Pb$_2$TeCl$_2$ (P$\bar{3}$m1, no. 164); HSE06, on r2SCAN+rVV10's cells; strain-induced change in E$_g$ (HSE06, 1% in-plane tension) -118 meV